Compound  Space group  Method  Result
NaTl3In2Br6  C2/m  r²SCAN+rVV10  avg. Bader charge (Na) 0.88 e; avg. Bader charge (Tl) 0.66 e; avg. Bader charge (In) 0.72 e; avg. Bader charge (Br) -0.72 e
Cs2Hg3Sn2S8  P-1  r²SCAN+rVV10  avg. Bader charge (Cs) 0.84 e; avg. Bader charge (Hg) 0.53 e; avg. Bader charge (Sn) 1.58 e; avg. Bader charge (S) -0.81 e
Ca$_{2}$PoI$_{2}$  P$\bar{3}$m1  r²SCAN+rVV10  avg. Bader charge (Ca) 1.49 e; avg. Bader charge (Po) -1.44 e; avg. Bader charge (I) -0.77 e
Hf$_{3}$Rh$_{2}$C$_{2}$  I4/mmm  r2SCAN  avg. Bader charge (Hf) 1.91 e; avg. Bader charge (Rh) -1.03 e; avg. Bader charge (C) -1.84 e
TiPd5Cu2  Pbam  r2SCAN  avg. Bader charge (Ti) 1.58 e; avg. Bader charge (Pd) -0.38 e; avg. Bader charge (Cu) 0.15 e
SrAg$_{3}$In$_{2}$  P6$_{3}$/mmc  r2SCAN  avg. Bader charge (Sr) 1.41 e; avg. Bader charge (Ag) -0.46 e; avg. Bader charge (In) -0.02 e
La$_{2}$ZnS$_{4}$  Pnma  r²SCAN+rVV10  avg. Bader charge (La) 1.97 e; avg. Bader charge (Zn) 0.94 e; avg. Bader charge (S) -1.22 e
Zr$_{8}$Ge$_{2}$C$_{3}$N$_{3}$  P$\bar{3}$m1  r2SCAN  avg. Bader charge (Zr) 1.81 e; avg. Bader charge (Ge) -1.18 e; avg. Bader charge (C) -2.06 e; avg. Bader charge (N) -1.97 e
HfTi2C2  R-3m  r2SCAN  avg. Bader charge (Hf) 1.93 e; avg. Bader charge (Ti) 1.13 e; avg. Bader charge (C) -2.10 e
HfIrGe  Pnma  r2SCAN  avg. Bader charge (Hf) 1.73 e; avg. Bader charge (Ir) -1.41 e; avg. Bader charge (Ge) -0.32 e
Mg$_{4}$Ag$_{3}$In  P4/mmm  r2SCAN  avg. Bader charge (Mg) 1.55 e; avg. Bader charge (Ag) -1.57 e; avg. Bader charge (In) -1.47 e
C13H12FNO4  P-1  r²SCAN+rVV10  avg. Bader charge (C) 0.42 e; avg. Bader charge (H) 0.11 e; avg. Bader charge (O) -1.19 e; avg. Bader charge (N) -1.35 e; avg. Bader charge (F) -0.70 e